{"formula": "clean (-111)-oriented monoclinic HfO2 surface", "case": "surface O atom (bonded to 2 Hf, and to Zr of the adsorbate; 0.1 Å above the adsorbate-free surface's top heavy atom) beside intact adsorbed ZrCp(NMe2)3, at a coverage of 0.76/nm²", "xc": "r²SCAN+rVV10", "shortest bond length O-Hf [Å]": 2.06, "longest bond length O-Hf [Å]": 2.17, "bond length O-Zr (to the adsorbate) [Å]": 2.20}